r²SCAN gives intermetallic Nb6AgHg3 [Amm2] a volumetric mass density of 11.20 g/cc, a mean nearest-neighbour (NN) spacing of 2.859 Å, a cell parameter a of 4.813 Å, a unit-cell parameter b of 4.813 Å, a c of 16.22 Å and an average distance d_avg from Ag to the 14 nearest atoms of 3.141 Å.
LDA predicts that intermetallic HfPd4In3 [I4/mmm] has a N(E) within ~0.2 eV of EF of 0.265 states/eV per atom.